amorphous InGaZnO4 quenched at 3 K/ps, Zn atom (bonded to 5 O and 1 H; to 5 O without the defect; 1.82 Å from the defect) at interstitial H (charge -1; as H on metal; nearest metals Zn at 1.6 Å, Zn at 1.8 Å, Ga at 3.0 Å, Zn at 3.4 Å and Zn at 3.4 Å) by HSE06 on r2SCAN geometries (remark: such values missed their lab check; a learned potential made the glass; usually not the lowest form at this charge; includes a lasting rearrangement of the glass) -> electric quadrupole interaction constant C_Q(⁶⁷Zn) 11.8 MHz